Computed values

Within HSE, Y on Ti's site in Pb2ZrTiO6 (R3m) (remark: this charge state isn't settled) is found to have a distance between Y and its nearest neighbor O in the 0 charge state of 2.16 Å, a magnitude of the Y displacement from its lattice site for defect charge 0 of 0.09 Å, a distance between Y and its nearest neighbor O in the -1 charge state of 2.14 Å and a magnitude of the Y displacement from its lattice site for defect charge -1 of 0.04 Å.